Simulation summary

Calculations on Ca2S3Sr (space group P-3m1, #164) with r2SCAN meta-GGA yield a K0 of 58 GPa.
Calculations on Al3PtY2 (space group R-3m, #166) with DFT (PBEsol) yield a K0 of 105 GPa.
With DFT (PBEsol), we obtain for AlGePt2 (space group Pmc2_1, #26) a K0 of 168 GPa.
With SevenNet-0 (machine-learned potential), we obtain for TiTaC (space group P21/m) (remark: doubtful: the cell is unstable against strain in DFT) a K0 of 184 GPa.
With DFT (PBEsol), we obtain for Ag2AlInZn2Zr2 (space group P-4m2, #115) a K0 of 114 GPa.
Calculations on HfZrSnC (space group P-6m2) with PET-OMAD-S (machine-learned potential) yield a K0 of 128 GPa.
Calculations on HgMgSe2 (space group C2/m, #12) with DFT (PBEsol) yield a K0 of 27 GPa.
Calculations on CuIn3Sb2Te2 (space group P-4m2) with DFT (PBEsol) yield a K0 of 46 GPa.
With HSE06 hybrid DFT, we obtain for C2V3Zn (space group P6_3/mmc, #194) a K0 of 205 GPa.
With DFT (PBEsol), we obtain for La2PdSn (space group P4/mmm, #123) a K0 of 59 GPa.
With MACE-MPA-0 (machine-learned potential), we obtain for IrNbRu (space group P6_3/mmc, #194) a K0 of 313 GPa.
With DFT (PBEsol), we obtain for In6NPSb4 (space group Pmm2, #25) a K0 of 52 GPa.
Calculations on GaLa2Zn (space group P4/mmm, #123) with PET-OMat-S (machine-learned potential) yield a K0 of 46 GPa.
With DFT (PBEsol), we obtain for AsGa2Mg4N8P (space group Pm, #6) a K0 of 156 GPa.
With DFT (PBEsol), we obtain for Ag2Ca4IrN2Rh (space group I4/mmm, #139) a K0 of 85 GPa.
Calculations on Mn2Co (space group P-3m1) with r2SCAN meta-GGA (remark: doubtful) yield a K0 of 109 GPa.
Calculations on Al8Au3Ni (space group Pm-3m, #221) with DFT (PBEsol) yield a K0 of 117 GPa.
With HISS, we obtain for ORb2SSeZn2 (space group Cm, #8) a K0 of 33 GPa.
Calculations on CuPt2Ti (space group I4/mmm, #139) with HSE06 hybrid DFT yield a K0 of 226 GPa.
Calculations on V6CuPd (space group Pm-3) with DFT (PBEsol) yield a K0 of 208 GPa.
With DFT (PBEsol), we obtain for MgO6TeTi (space group P312, #149) a K0 of 122 GPa.
Calculations on RbBaBi (space group P63/mmc) with MACE-MPA-0 (machine-learned potential) yield a K0 of 21 GPa.
Calculations on LiCd2AlSe4 (space group I-42m) with DFT (PBEsol) yield a K0 of 44 GPa.
Calculations on In2Lu3YZn2 (space group I4mm, #107) with HSE06 hybrid DFT yield a K0 of 64 GPa.